Computed values

Task: estimate the TPSSh result for AlCl2Br (No. 12).
Answer: calculated minimum vertical band gap 5.858 eV

Q: What does hybrid DFT (HSE06) give for Eu2AgAuAs2 (P-6m2) (+3% uniaxial strain along [1-100])?
A: The calculated band gap is 0.0 eV.

Task: estimate the DFT (r2SCAN) result for RbKHgSb (No. 187).
Answer: formation energy per atom -0.4 eV atom⁻¹

Task: estimate the PBEsol+U result for SnMn2F6 (No. 162).
Answer: maximum atom-resolved spin moment 4.674 Bohr magnetons

Q: What does hybrid DFT (HSE06) give for TeO3 (R-3c) (-0.8% uniaxial strain along [0001])?
A: The calculated minimum vertical band gap is 3.065 eV, the hole conductivity effective mass (directional harmonic mean) is 3.784 m_e, the strain energy Es is 0.522 meV per atom and the tension-positive uniaxial stress is -1.768 GPa.

Q: What does optB86b-vdW give for CaPdO3 (No. 194) (remark: doubtful: it includes the strain energy of another functional's geometry)?
A: The formation energy per atom is -1.5 eV atom⁻¹.

Q: What does DFT (r2SCAN) give for InPd4BiSb2 (No. 8) (chemically ordered, Imm2)?
A: The volume is 21 Å³ per atom.

Task: estimate the DFT-LDA result for KNbSe2 (No. 194).
Answer: elastic constant C33 143.2 GPa, elastic constant C44 44.41 GPa, ν_VRH 0.237, aggregate compressional wave velocity VP 4.804 km/s, polycrystalline shear wave velocity 2.819 km/s and Debye characteristic temperature from elastic data 334.7 K